DFT results

When NaAgO in #139 (I-4m2 starting geometry) is calculated with r2SCAN meta-GGA, the energy relative to the I4/mmm structure is 0.00 meV/atom.